First-principles data

Cs₂Li₂OIBr in I4mm, #107 by HSE => calculated smallest direct gap 3.075 eV
CsMg₄Sb₃ in P4/mmm, #123 by vdW-DF3-opt1 => volume 31.1 Å³/atom